DFT results

Formula	Symmetry	Case	Functional	Remark	Result
PtPdNi2Si2	P4mm	-	PET-OMat-S (machine-learned potential)	-	lowest optical phonon at the zone centre (negative if imaginary) 102.3 cm⁻¹
Ti7TaC4	R3m, no. 160	-	HSE06	without LO-TO splitting	highest zone-center phonon 761 cm⁻¹
Rb2SrCd2O4	C2/m, no. 12	-	MACE-MPA-0+D3(BJ) (machine-learned potential)	-	shear modulus (Hill average) 22.73 GPa; Young's modulus (Hill average) 58.19 GPa; Poisson's ratio (Hill average) 0.280; longitudinal speed of sound in a polycrystal 3.862 km/s; transverse speed of sound in a polycrystal 2.135 km/s; elastic Debye temperature 259.8 K
Sn2SSe3	P-1, no. 2	-	HSEsol	-	calculated band gap 1.0 eV
TiNb2TaC3	R3m, no. 160	-	MACE-MPA-0 (machine-learned potential)	-	lowest optical phonon at the zone centre (negative if imaginary) 83.65 cm⁻¹
Hf4SiC2As	P-6m2, no. 187	-	PBEsol	-	volume 15 Å³ per atom
Mg5CdPt4Au2	I4/mmm, no. 139	P = 15 GPa	PBEsol	-	volume 15 Å³ per atom
CsReCl6	R-3, no. 148	-	r2SCAN	-	density of states within about 0.2 eV of the Fermi level 0.574 states/eV per atom; spin polarisation near the Fermi level 100 %; largest spin moment on one atom 1.410 μB